Q: What does r2SCAN+rVV10 give for a surface Ru atom (bonded to 9 Ru, and to Cl of the adsorbate; 1.2 Å below the adsorbate-free surface's top heavy atom) beside intact adsorbed GaCl3 on Ru(0001) surface with a 1/4 ML p(2×2) oxygen adlayer in hcp hollow sites (adsorbed at an areal density of 0.99/nm²) (remark: at best metastable, as a reacted form is lower)?
A: The shortest bond length Ru-Ru is 2.58 Å, the longest bond length Ru-Ru is 2.73 Å and the bond length Ru-Cl (to the adsorbate) is 2.48 Å.